Computed values

- NiTi$_{4}$S$_{8}$ (R$\bar{3}$m): r2SCAN meta-GGA Bader volume averaged over Ni sites 10.9 Å³, Bader volume averaged over Ti sites 8.9 Å³, Bader volume averaged over S sites 24.1 Å³